Simulation summary

- Pb3TaTi2O9 in P-3m1: MVS calculated electronic band gap 0.0 eV
- ordered EuZnSi$_{0.5}$Ge$_{0.5}$ in P$\bar{6}$m2, #187: DFT-PBEsol (remark: doubtful: the average over energy may be far from the value at the Fermi level itself, and can even change the other way) N(E) within ~0.2 eV of E$_{F}$ 1.697 states/eV per atom
- Ni$_{2}$CaSb$_{2}$O$_{4}$Se$_{2}$ in I4/mmm, #139: OFR2 N(E) within ~0.4 eV of E$_{F}$ 0.486 states/eV per atom
- ordered CsHgBrI$_{1.5}$Cl$_{0.5}$ in Pm, #6, uniaxially strained by +1.6% along [001], zero transverse strain: DFT-r2SCAN (remark: doubtful: the cell may not be fully relaxed) longest I–X distance (X = first-shell neighbor) 2.781 Å
- C$_{3}$H$_{9}$ClSn in P2$_{1}$/m, #11, at a pressure of 4 GPa: TASK calculated lowest direct band-gap energy E$_{dir}$ 6.628 eV
- SnSiNi6Ge4 in P6/mmm: WC (remark: doubtful) N(E) within ~0.4 eV of E$_{F}$ 0.579 states/eV per atom
- Bi$_{4}$CuAu$_{4}$ in I$\bar{4}$2m, #121, at a pressure of 4 GPa: DFT-HSE06 N(E) within ~0.2 eV of E$_{F}$ 0.382 states/eV per atom
- ordered In$_{0.8}$Al$_{0.2}$P$_{0.6}$Sb$_{0.2}$As$_{0.2}$ in Cc, #9, P1 ordered phase, 100% dissimilar pairs: DFT-r2SCAN E$_{f}$ -0.4 eV atom⁻¹
- NiAg$_{3}$ in P4/mmm, #123: LDA+SOC calculated electronic band gap 0.0 eV
- Ru$_{2}$Ge in P6$_{3}$/mmc, #194, same cell size and shape as Co$_{2}$Ge: DFT-PBEsol mean distance to the closest neighbouring atom 2.338 Å, Ru-site bond distance averaged over the first neighbor shell 2.530 Å
- SmSeF in R-3m: SevenNet-0 (machine-learned potential) elastic modulus C$_{11}$ 34.98 GPa, elastic modulus C$_{12}$ 67.78 GPa, elastic modulus C$_{13}$ 43.09 GPa, elastic modulus C$_{33}$ 64.18 GPa, elastic modulus C$_{44}$ 11.79 GPa
- NpSb in Fm$\bar{3}$m, #225: PBEsol+SOC calculated electronic band gap 0.0 eV
- Ca3PClBr2 in P4/mmm: DFT-PBEsol bulk modulus K 41 GPa
- CuNi$_{5}$Ge$_{2}$ in R$\bar{3}$m, #166: DFT-PBEsol E$_{f}$ -0.2 eV atom⁻¹
- HfZr2VTe8 in P2/m: r²SCAN+D3(BJ) N(E) within ~0.4 eV of E$_{F}$ 0.361 states/eV per atom, spin polarization ratio near the Fermi energy 39.67 %, arithmetic mean of the Voigt and Reuss shear moduli 16.14 GPa, E$_{Hill}$ 40.79 GPa, maximum spin magnetic moment on a single atom 1.883 μ_B, polycrystalline Poisson's ratio ν (Hill average) 0.263
- ScCaS$_{2}$ in R$\bar{3}$m, #166: DFT-HSE06 E$_{f}$ -2.1 eV atom⁻¹
- Ni5CuSb2 in R3m, R3m order with 75% unlike pairs: optPBE-vdW (remark: doubtful: it includes the strain energy of another functional's geometry) E$_{f}$ 0.0 eV atom⁻¹
- WYN$_{3}$ in Pmc2$_{1}$, #26: WC (remark: doubtful: it includes the strain energy of another functional's geometry) E$_{f}$ -1.3 eV atom⁻¹
- PdTa$_{2}$Sb$_{3}$ in P$\bar{4}$m2, #115: DFT-r2SCAN bulk modulus K 141 GPa
- stannite SnCdCu$_{2}$S$_{4}$ in I$\bar{4}$2m, #121, -1% axial strain in the [110] direction: SCAN0 calculated lowest direct band-gap energy E$_{dir}$ 2.053 eV; vs measured: unstrained SnCdCu2S4 (stannite, I-42m): band gap 1.29 eV (direct)
- 4H-Ag, uniaxially strained by -3% along [0001], zero transverse strain: mBEEF (remark: doubtful: the k-mesh, or the interpolation on it, may be too coarse) ΔE vs. the undeformed cell 7.044 meV atom⁻¹, uniaxial stress σ (positive in tension) -4.483 GPa
- Al$_{5}$NAs$_{2}$Sb$_{2}$ in Cm, #8, at a pressure of 1 GPa: PBEsol+SOC calculated electronic band gap 0.0 eV
- RuMnNb$_{4}$ in Pmmn, #59: DFT (LDA) (remark: doubtful: it includes the strain energy of another functional's geometry) E$_{f}$ -0.1 eV atom⁻¹
- K2AgAuSe2 in C2/m: DFT-HSE06 volume 31 A^3/atom
- Mg2AgO6I in R3: DFT-r2SCAN calculated lowest direct band-gap energy E$_{dir}$ 1.199 eV
- GaRuCl$_{6}$ in R$\bar{3}$, #148, (0001) plane strained biaxially by -1.5%: DFT-HSE06 total magnetic moment per atom 0.1 μB/atom
- Ni$_{5}$CrTi$_{6}$ in Cmmm, #65: MACE-MPA-0 (machine-learned potential) minimum optical phonon frequency ω$_{min}$ at the Γ point (imaginary modes negative) 35.21 cm-1
- HSbTe$_{2}$ in C2/m, #12: rev-vdW-DF2 optical transition energy (median) 2.371 eV
- Nb$_{2}$CrCN$_{2}$ in I4/mmm, #139: DFT-PBEsol N(E) within ~0.2 eV of E$_{F}$ 0.427 states/eV per atom, spin polarization ratio near the Fermi energy 10.13 %, arithmetic mean of the Voigt and Reuss shear moduli 137.6 GPa, E$_{Hill}$ 352.1 GPa, elastic modulus C$_{11}$ 529.3 GPa, elastic modulus C$_{12}$ 278.9 GPa
- In$_{2}$NiAg in P3m1, #156, at a pressure of 16 GPa: PET-OMAD-S (machine-learned potential) volume 16 A^3/atom
- PtCs$_{4}$O$_{4}$ in C2/m, #12: DFT (LDA) (remark: doubtful: it includes the strain energy of another functional's geometry) E$_{f}$ -1.5 eV atom⁻¹
- 2H-NbS$_{2}$ in P6$_{3}$/mmc, #194, uniaxially strained by +1.5% along [1$\bar{1}$00], zero transverse strain: rSCAN N(E) within ~0.2 eV of E$_{F}$ 0.917 states/eV per atom